m-zirconium oxide, Ge-Hf pair (GeZr–HfZr), q = 0 by r2SCAN meta-GGA (remark: such values missed their lab check) => initial-state chemical shift of the oxygen 1s binding energy for one atom 1.2 Å from the centre of the defect, referenced to the perfect lattice 0.16 eV, initial-state chemical shift of the oxygen 1s binding energy for one atom 1.3 Å from the centre of the defect, referenced to the perfect lattice 0.23 eV, initial-state chemical shift of the oxygen 1s binding energy for one atom 2.4 Å from the centre of the defect, referenced to the perfect lattice -0.08 eV, initial-state chemical shift of the oxygen 1s binding energy for one atom 2.5 Å from the centre of the defect, referenced to the perfect lattice 0.22 eV, initial-state chemical shift of the oxygen 1s binding energy for one atom 2.6 Å from the centre of the defect, referenced to the perfect lattice 0.04 eV, initial-state chemical shift of the oxygen 1s binding energy for one atom 2.7 Å from the centre of the defect, referenced to the perfect lattice -0.02 eV
hexagonal lanthanum(III) oxide, Al-Y pair (AlLa–YLa), q = 0 by r2SCAN meta-GGA (remark: such values missed their lab check) => initial-state chemical shift of the oxygen 1s binding energy for one atom 4.0 Å from the centre of the defect, referenced to the perfect lattice 0.03 eV, initial-state chemical shift of the O 1s binding energy with respect to the defect-free host, averaged over 2 atoms located 4.3 Å from the center of the defect -0.30 eV, initial-state chemical shift of the oxygen 1s binding energy for one atom 5.3 Å from the centre of the defect, referenced to the perfect lattice -0.29 eV
monoclinic hafnium dioxide, Cd dopant on a Hf site (CdHf), q = 0 by r2SCAN meta-GGA (remark: such values missed their lab check) => initial-state chemical shift of the oxygen 1s binding energy for one atom 3.0 Å from the centre of the defect, referenced to the perfect lattice 2.78 eV, initial-state chemical shift of the O 1s binding energy with respect to the defect-free host, averaged over 2 atoms located 3.6 Å from the center of the defect -0.07 eV, initial-state chemical shift of the oxygen 1s binding energy for one atom 4.5 Å from the centre of the defect, referenced to the perfect lattice 3.03 eV
HfZrO4 (Pc), N on O's site next to Ta on Hf's site, polar orthorhombic phase, Hf and Zr in alternate (001) planes, charge -2, on the O site with 2 Hf at 2.13 to 2.25 Å and 2 Zr at 2.13 to 2.26 Å by r2SCAN meta-GGA (remark: such values missed their lab check) => initial-state chemical shift of the oxygen 1s binding energy for one atom 3.1 Å from the centre of the defect, referenced to the perfect lattice -0.28 eV, initial-state chemical shift of the oxygen 1s binding energy for one atom 3.2 Å from the centre of the defect, referenced to the perfect lattice -0.32 eV, initial-state chemical shift of the oxygen 1s binding energy for one atom 3.4 Å from the centre of the defect, referenced to the perfect lattice -0.23 eV, initial-state chemical shift of the oxygen 1s binding energy for one atom 3.6 Å from the centre of the defect, referenced to the perfect lattice -0.28 eV, initial-state chemical shift of the oxygen 1s binding energy for one atom 4.5 Å from the centre of the defect, referenced to the perfect lattice -0.43 eV
bixbyite indium sesquioxide, Sn-Zn pair (SnIn–ZnIn), net charge 0, two In sites with In–O bond lengths of 2.13–2.23 Å (×6) and 2.18 Å (×6) respectively by r2SCAN meta-GGA (remark: such values missed their lab check) => initial-state O 1s BE shift vs. pristine bulk (one atom at 3.6 Å from the defect center, lower-valued of 2 distinct environments there) -0.34 eV, average initial-state O 1s core-level shift (CLS, binding-energy scale) from pristine bulk for 2 atoms in the shell 3.6 Å from the defect center, higher in value of the shell's 2 environments 0.30 eV
hafnium(IV) silicate (I4_1/amd, #141), Si-Ti pair (SiHf–TiHf), q = 0 by r2SCAN meta-GGA (remark: such values missed their lab check) => initial-state chemical shift of the oxygen 1s binding energy for one atom 1.1 Å from the centre of the defect, referenced to the perfect lattice 0.28 eV, initial-state chemical shift of the oxygen 1s binding energy for one atom 1.6 Å from the centre of the defect, referenced to the perfect lattice -0.23 eV, initial-state chemical shift of the oxygen 1s binding energy for one atom 2.4 Å from the centre of the defect, referenced to the perfect lattice 0.74 eV, initial-state chemical shift of the oxygen 1s binding energy for one atom 2.6 Å from the centre of the defect, referenced to the perfect lattice 0.06 eV, initial-state chemical shift of the oxygen 1s binding energy for one atom 2.7 Å from the centre of the defect, referenced to the perfect lattice -0.71 eV, initial-state chemical shift of the O 1s binding energy with respect to the defect-free host, averaged over 2 atoms located 2.8 Å from the center of the defect 0.05 eV
beta-gallia (C2/m, #12), Be-Li pair (Be_Ga–Li_i), Ga site (4 × O, 1.84–1.87 Å), q = 0 by r2SCAN meta-GGA (remark: such values missed their lab check) => initial-state chemical shift of the oxygen 1s binding energy for one atom 4.6 Å from the centre of the defect, referenced to the perfect lattice -0.20 eV
α-quartz GeO2 (P3121), Hf on Ge's site next to a vacancy of Ge, charge 0 by r2SCAN meta-GGA (remark: such values missed their lab check) => initial-state chemical shift of the oxygen 1s binding energy for one atom 0.9 Å from the centre of the defect, referenced to the perfect lattice -0.83 eV, initial-state ΔBE(O 1s) w.r.t. perfect crystal (one atom at r = 2.5 Å from defect center, 3rd highest value of 3 site types at this r) -0.63 eV, O 1s BE(defective) − BE(pristine), initial state only, single atom, 2nd highest value of 3 kinds of site at 2.5 Å from the defect centre -0.54 eV, O 1s binding energy shift from the defect-free crystal in the initial-state approximation, for one atom 2.5 Å from the defect centre (highest value of 3 site types at this distance) 3.87 eV, initial-state chemical shift of the germanium 2p binding energy for one atom 2.6 Å from the centre of the defect, referenced to the perfect lattice -0.27 eV, initial-state chemical shift of the oxygen 1s binding energy for one atom 2.9 Å from the centre of the defect, referenced to the perfect lattice -1.01 eV